tetragonal ordered Ni₃Ge₀.₅Si₀.₅ in P4/mmm, tetragonal, -3.6% biaxial strain in the (001) plane by PET-OMat-S (machine-learned potential) → energy relative to the unstrained cell 30.80 meV/atom, mean in-plane stress, positive in tension -13.19 GPa
sinoite (Si₂N₂O), +1.2% biaxial strain in the (001) plane by DFT-PBE → energy relative to the unstrained cell 3.354 meV/atom, mean in-plane stress, positive in tension 4.060 GPa
zinc-blende ZnS in F-43m, +1% biaxial strain in the (111) plane, other dimensions held by DFT-PBEsol → energy relative to the unstrained cell 2.098 meV/atom, mean in-plane stress, positive in tension 1.825 GPa
Pt2AgZn in Pmmm, +1% biaxial strain in the (100) plane by PET-MAD-S 1.6 (machine-learned potential) → energy relative to the unstrained cell 2.292 meV/atom, mean in-plane stress, positive in tension 2.332 GPa
rhombohedral CdInAlO₄ in R3m, rhombohedral, +1.5% biaxial strain in the (0001) plane, other dimensions held by DFT (LDA) → energy relative to the unstrained cell 5.792 meV/atom, mean in-plane stress, positive in tension 4.953 GPa
monoclinic Zr₆Al₂CO in C2/m, monoclinic, +1.2% biaxial strain in the (001) plane by SevenNet-0 (machine-learned potential) → energy relative to the unstrained cell 2.970 meV/atom, mean in-plane stress, positive in tension 2.186 GPa
orthorhombic NiSb₂ in Pnnm, orthorhombic, -1.2% biaxial strain in the (001) plane by MACE-MPA-0 (machine-learned potential) → energy relative to the unstrained cell 3.073 meV/atom, mean in-plane stress, positive in tension -1.964 GPa
monoclinic PtNi₃Ge₂Si₂ in Pm, monoclinic, -1.5% biaxial strain in the (001) plane, other dimensions held by PET-OMat-S (machine-learned potential) → energy relative to the unstrained cell 6.953 meV/atom, mean in-plane stress, positive in tension -5.609 GPa
monoclinic PtNiGeSi in Pm, monoclinic, -1.2% biaxial strain in the (001) plane by PET-MAD-S 1.6 (machine-learned potential) → energy relative to the unstrained cell 3.094 meV/atom, mean in-plane stress, positive in tension -2.949 GPa
monoclinic ordered InTe₀.₅Se₀.₂₅S₀.₂₅ in Cm, monoclinic, -2.25% biaxial strain in the (100) plane by DFT-PBE → energy relative to the unstrained cell 5.001 meV/atom, mean in-plane stress, positive in tension -1.174 GPa
monoclinic AgAlMo₂O₈ in P2, monoclinic, -4.5% biaxial strain in the (001) plane by DFT-PBE → energy relative to the unstrained cell 31.10 meV/atom, mean in-plane stress, positive in tension -10.22 GPa
Sc6GaN7 in Immm, -1% biaxial strain in the (100) plane by DFT-PBEsol → energy relative to the unstrained cell 3.542 meV/atom, mean in-plane stress, positive in tension -4.997 GPa
rhombohedral ordered Hf₀.₄Zr₀.₄Ti₀.₂N in R3̄m, rhombohedral, +0.5% biaxial strain in the (0001) plane by SevenNet-l3i5 (machine-learned potential) → energy relative to the unstrained cell 0.746 meV/atom, mean in-plane stress, positive in tension 2.058 GPa
CdZn4S4Se in R3m, +6.75% shear strain between [1-100] and [0001] by PET-OMat-S (machine-learned potential) → energy relative to the unstrained cell 7.238 meV/atom, shear stress 1.514 GPa
orthorhombic ZnSiO₃ in Imm2, orthorhombic, +1% biaxial strain in the (010) plane by PET-OMat-S (machine-learned potential) → energy relative to the unstrained cell 2.767 meV/atom, mean in-plane stress, positive in tension 4.776 GPa
monoclinic PtPdNi₂ in C2/m, monoclinic, +2% uniaxial strain along [100], other dimensions held by EAM (force field) → energy relative to the unstrained cell 4.659 meV/atom, uniaxial stress, positive in tension 5.649 GPa
tetragonal Ba₂CaWS₆ in I4/m, tetragonal, -1% biaxial strain in the (001) plane by DFT-PBEsol → energy relative to the unstrained cell 1.567 meV/atom, mean in-plane stress, positive in tension -1.009 GPa
trigonal Ga₂InP₃ in P3m1, trigonal, -2.25% biaxial strain in the (0001) plane, other dimensions held by PET-OMAD-S (machine-learned potential) → energy relative to the unstrained cell 12.60 meV/atom, mean in-plane stress, positive in tension -4.322 GPa
TaNbAsP in Pmm2, +0.75% biaxial strain in the (001) plane by MACE-MPA-0 (machine-learned potential) → energy relative to the unstrained cell 2.213 meV/atom, mean in-plane stress, positive in tension 2.823 GPa
MnTe in Cmcm, -1% uniaxial strain along [010] by MACE-MPA-0 (machine-learned potential) (remark: doubtful: it relaxed to a cell whose proportions differ from the given one's by over 8%) → energy relative to the unstrained cell 0.337 meV/atom, uniaxial stress, positive in tension -0.450 GPa
4H-SiC, +4.5% biaxial strain in the (0001) plane by DFT (LDA) → energy relative to the unstrained cell 72.08 meV/atom, mean in-plane stress, positive in tension 23.29 GPa
trigonal In₂GaP₃ in P3m1, trigonal, +1.5% uniaxial strain along [0001], other dimensions held by GFN1-xTB (tight binding) → energy relative to the unstrained cell 2.207 meV/atom, uniaxial stress, positive in tension 1.885 GPa
InGa4AlSb6 in Cm, -3% biaxial strain in the (001) plane by DFT-r2SCAN → energy relative to the unstrained cell 17.58 meV/atom, mean in-plane stress, positive in tension -3.193 GPa
rhombohedral YGa₃O₆ in R3, rhombohedral, -1% biaxial strain in the (0001) plane by GFN1-xTB (tight binding) → energy relative to the unstrained cell 1.682 meV/atom, mean in-plane stress, positive in tension -2.774 GPa
monoclinic TiNbN₂ in P2/m, monoclinic, -0.8% biaxial strain in the (001) plane by PET-OMat-S (machine-learned potential) → energy relative to the unstrained cell 1.509 meV/atom, mean in-plane stress, positive in tension -2.954 GPa
tetragonal ordered ZnS₀.₅Se₀.₅ in P4̄m2, tetragonal, +1.2% uniaxial strain along [001] by PET-OMat-S (machine-learned potential) → energy relative to the unstrained cell 0.499 meV/atom, uniaxial stress, positive in tension 0.623 GPa
InS, ultrathin sheet, +4.5% uniaxial strain along a shortest lattice vector by PET-OMAD-S (machine-learned potential) → energy relative to the unstrained cell 9.068 meV/atom, uniaxial stress, positive in tension 1.986 N/m
GeSi3 in P-4m2, -4.5% biaxial strain in the (001) plane, other dimensions held by DFT-PBEsol → energy relative to the unstrained cell 59.82 meV/atom, mean in-plane stress, positive in tension -11.26 GPa
orthorhombic GeSi₂O₆ in C222, orthorhombic, +1% uniaxial strain along [010] by rigid-ion Morse (force field) → energy relative to the unstrained cell 0.494 meV/atom, uniaxial stress, positive in tension 1.072 GPa
Ge2Sb2Te5 in Cm, +1.2% uniaxial strain along [001] by PET-OMat-S (machine-learned potential) → energy relative to the unstrained cell 0.714 meV/atom, uniaxial stress, positive in tension 0.567 GPa
β-WP₂, +2.25% shear strain between [100] and [010] by MACE-MPA-0 (machine-learned potential) → energy relative to the unstrained cell 2.546 meV/atom, shear stress 2.481 GPa
trigonal SnSSe in P3̄m1, trigonal, -2.4% biaxial strain in the (0001) plane by vdW-DF-cx → energy relative to the unstrained cell 11.42 meV/atom, mean in-plane stress, positive in tension -3.184 GPa